Simulation summary

ordered Ba0.9Sr0.1TiO3 [P4, No. 75] was studied in hybrid DFT (HSE06), where its lattice constant a equals 8.822 Å and its lattice constant c equals 8.221 Å.